Computed values

compound & symmetry & system & functional & remark & result \\
\hline
1/2[1 $\bar{1}$ 1] APB on the (3 1 0) plane of CsCl-type NiAl & - & - & r2SCAN meta-GGA & not checked against measurements & antiphase boundary energy 1.207 J/m² \\
alpha-quartz SiO$_2$ & P3$_2$21 & vacancy on the Si sublattice neighboring a substitutional C impurity at the Si site, charge 0, C1 symmetry, local vibrational mode: the 5th highest of 5, in a phonon gap & r2SCAN meta-GGA & its lab check passed, but had no case like this; may depend on the cell's size and k-points; may lie within the host's longitudinal optical band & harmonic wavenumber 888 cm-1; harmonic wavenumber (¹⁸O in place of ¹⁶O at the defect's O) 885 cm-1 \\
amorphous-phase Ga$_2$O$_3$ & - & O atom (bonded to 4 Ga; 3.24 Å from the defect) at an O vacancy (charge +2; the missing O was bonded to 3 Ga; nearest metals Ga at 2.4 Å, Ga at 2.5 Å, Ga at 2.6 Å, Ga at 3.5 Å and Ga at 3.5 Å) & LAK on r2SCAN geometries & such values missed their lab check; a learned potential made the glass; includes a lasting rearrangement of the glass & quadrupole coupling C_Q of ¹⁷O -0.79 MHz \\
the gas-phase reaction cyclo[CH(CH2CH3)CH2CH2CH2CH2CH2] → cyclo[C(CH2CH3)CH2CH2CH2CH2CH] + H2 & - & - & ωB97M-V & - & magnitude of the transition state's imaginary frequency 2036 cm-1; shortest C-H distance in the transition state (breaking bond) 1.420 Å; longest C-H distance in the transition state (breaking bond) 1.654 Å; H-H distance in the transition state (forming bond) 1.212 Å \\
CH$_2$CHOH on Ir(111) & - & - & detailed balance with unit sticking on optB88-vdW//rev-vdW-DF2 & the same calculation in rev-vdW-DF2 missed its lab check on binding energies & log10 of the desorption rate constant in s⁻¹ (200 °C) 3.3; log10 of the desorption rate constant in s⁻¹ (300 °C) 6.0; log10 of the desorption rate constant in s⁻¹ (400 °C) 7.8 \\
gas-phase formation of BCl$_2$CH$_2$CH$_3$ and Zn(C$_2$H$_5$)Cl from BCl$_3$ and Zn(C$_2$H$_5$)$_2$ via ligand exchange & - & - & transition-state theory with Eckart tunneling on ωB97M-V//ωB97X-D3(BJ) & not checked against measurements & log10 of the rate constant in cm³ molecule⁻¹ s⁻¹ (100 °C, high-pressure limit) -17.4; log10 of the rate constant in cm³ molecule⁻¹ s⁻¹ (200 °C, high-pressure limit) -16.9; log10 of the rate constant in cm³ molecule⁻¹ s⁻¹ (300 °C, high-pressure limit) -16.5; log10 of the rate constant in cm³ molecule⁻¹ s⁻¹ (400 °C, high-pressure limit) -16.2 \\
LaCl$_3$(10$\bar{1}$0) & - & reaction La* + 3 Cl* + PMe3(g) → La vacancy + LaCl3(PMe3)(g) at a top La atom (originally bonded to 8 Cl), periodic surface cell, 1.96 nm² in area & ωB97M-V//r2SCAN+rVV10 & not checked against measurements & overall reaction energy per atom removed 4.19 eV \\
As1 Ga1 & F$\bar{4}$3m & antiphase boundary on (110), after lateral rigid-body translation from the ideal structure, 2% in-plane biaxial tensile strain, fault spacing 30 Å & r2SCAN meta-GGA & not checked against measurements & calculated band gap narrowing 0.232 eV; valence band edge relative to the perfect crystal's 0.230 eV; conduction band edge relative to the perfect crystal's -0.002 eV \\
Al(CH$_3$)$_2$BrCl* → Al(CH$_3$)$_2$Br* + Cl* on the Al-terminated Al$_3$Ta(110) surface & - & - & RPBE//rev-vdW-DF2 & this method puts whole depositions too far uphill & reaction energy (each species adsorbed separately) 0.00 eV \\
amorphous In-Ga-Zn-O (In:Ga:Zn = 2:3:1) & - & In atom (neighbours O at 2.06, 2.10, 2.14, 2.33 and 2.54 Å; nearest metal Ga at 3.12 Å; 3.83 Å from the defect) at an O vacancy (charge +2; the missing O was bonded to 2 In, 1 Ga and 1 Zn; nearest metals Ga at 1.7 Å, Zn at 2.1 Å, In at 2.4 Å, In at 2.5 Å and In at 3.5 Å) & r2SCAN meta-GGA & such values missed their lab check, which had only other elements; a learned potential made the glass; includes a lasting rearrangement of the glass & quadrupole coupling C_Q of ¹¹⁵In -320 MHz; field-gradient asymmetry η 0.31 \\
initially bare Si(100), with buckled dimers (p(2×2)), after adding 13.5 F per nm² & - & one impact of a neutral 25 eV Ar atom, incident along the normal, on a line that passes 0.72 Å from F 1.0 Å above the top and 1.81 Å from Si 0.2 Å below the top, slab at 0 K, depths below the host's highest atom, negative above it & r2SCAN molecular dynamics & one trajectory, not a mean & gain in potential energy (at 279.9 fs) 11.17 eV; gain in potential energy (at 321.3 fs) 12.50 eV \\
B-doped wurtzite AlN with B on 25% of cation sites, filling adjacent (0001) planes one after another & - & stress: 0, cell: Al$_{36}$B$_{12}$N$_{48}$, polarization switching: homogeneous, path: via layered hexagonal & DFT (PBEsol) & the same calculation in r2SCAN+rVV10 missed its lab check; real films switch at far lower fields & intrinsic coercive field from the path's steepest slope (forward) 52.5 MV/cm; intrinsic coercive field from the path's steepest slope (backward) 52.2 MV/cm \\
beta-Si3N4 & P63/m & B on N's site, on the 2c site with 3 Si neighbours at a mean 1.73 Å & HSE06 hybrid DFT & - & distance from the B atom to its nearest neighbour, Si (charge -2) 1.79 Å; displacement of the B atom from the lattice site (charge -2) 0.02 Å \\
gas-phase dissociation WO2(NMe2) → WO2 + NMe2 & - & - & CCSD(T)//ωB97X-D3(BJ) & not checked against measurements & bond dissociation energy at 0 K 4.29 eV \\
amorphous Si-O-C network in which 9% of the atoms are C and none are H (model stoichiometry Si$_{42}$C$_{10}$O$_{64}$) & - & reaction Si-C + H2 → Si-H + H-C of one molecule with one Si-C bond, local environment of one typical 1.89 Å bond: 2 O and 2 C around the attacked Si, 4 Si around the leaving C, whose remaining bonds make 84°, 103° and 112° with that bond & transition-state theory on r2SCAN+rVV10 & not checked against measurements; the glass is a bond-switching model; other bonds change too; no tunnelling or back reaction & log10 of the prefactor in s⁻¹ (including the zero-point term, 900 °C) 11.4 \\
an O vacancy near the interface of amorphous HfO2 on amorphous InGaZn4O7 & - & 6.6 Å into the amorphous InGaZn4O7 from interface 2, total charge 0, reaction: the O vacancy + H2 → 2 H on its cations & RPBE & one path at one site in one model; not checked against measurements & energy of the initial state relative to the neutral site alone and H2 in the gas 1.29 eV; energy of the transition state relative to the neutral site alone and H2 in the gas 2.17 eV; energy of the final state relative to the neutral site alone and H2 in the gas 1.19 eV \\